{"compound": "(100) Al2S3 surface", "space_group": "C2/m, no. 12", "system": "22.3 Å thick film", "method": "LAK", "calculated band gap [eV]": 2.42, "observed": "bulk Al2S3 (P61): band gap 4.1 eV"}